Computed values

bare Ru(0001) versus amorphous SiO2 with 4.1 OH per nm², initial uptake of MoCl5 after the inhibitor aniline (100 Pa; a full layer wherever it stays), precursor at 10 Pa | transition-state theory on r2SCAN+rVV10 (no better than guessing on published processes) (remark: this method missed its lab check on sticking probabilities; first steps on ideal surfaces, not a film's selectivity; one patch of a glass that a learned potential made; the slab has a lower form; this approach missed its lab check on selectivity; uptake on Ru(0001) may be too high; uptake on SiO2 may be too low) | log10[uptake rate on Ru(0001) / uptake rate on SiO$_{2}$] at 250 °C 1.0 | log10[uptake rate on Ru(0001) / uptake rate on SiO$_{2}$] at 400 °C 1.8 | log10[uptake rate on Ru(0001) / uptake rate on SiO$_{2}$] at 550 °C 2.2